Calculated properties

Task: estimate the DD-RSH-CAM result for a Be-for-Ge substitution (Be_Ge) in alpha-germanium selenide (Pnma).
Answer: only stable charge state q 0.00 e

Q: What does DD-RSH-CAM give for a Be-for-Zn substitution (Be_Zn) in ordered ZnSe0.25S0.75 (P-43m) (alloy with ordered site occupancies)?
A: The only stable charge state q is 0.00 e.

Q: What does DD-RSH-CAM give for interstitial Ar in MgZn7Se8 (F-43m) (an ordered alloy) (remark: a lower state may be missing; this method missed its lab check)?
A: The only stable charge state q is 0.00 e.

Task: estimate the HSE06 hybrid DFT result for a Gd-for-In substitution (Gd_In) in bixbyite indium oxide (Wyckoff position 24d, coordinated by 6 O at an average distance of 2.19 Å) (remark: a further charge may be stable).
Answer: only stable charge state q 0.00 e

Q: What does DD-RSH-CAM give for Ar in an interstitial position (Ar_i) in rhombohedral bismuth telluride (remark: a lower state may be missing; this method missed its lab check)?
A: The only stable charge state q is 0.00 e.

Task: estimate the HSE06 hybrid DFT result for a Gd-for-In substitution (Gd_In) in ordered In0.25Al0.75As (P-43m) (alloy with ordered site occupancies).
Answer: only stable charge state q 0.00 e

Task: estimate the DD-RSH-CAM result for Pt in an interstitial position (Pt_i) in BiSbTe3 (P2/m) (alloy with ordered site occupancies) (remark: a lower state may be missing; a further charge may be stable; this method missed its lab check).
Answer: only stable charge state q 0.00 e

Q: What does r2SCAN+rVV10 with HSE06 band edges give for a Gd-for-Al substitution (Gd_Al) in ordered AlSb0.5As0.5 (P-4m2) (alloy with ordered site occupancies)?
A: The only stable charge state q is 0.00 e.

Q: What does DD-RSH-CAM give for Pt in an interstitial position (Pt_i) in 2H-molybdenum diselenide (remark: a lower state may be missing; a further charge may be stable; this method missed its lab check)?
A: The only stable charge state q is 0.00 e.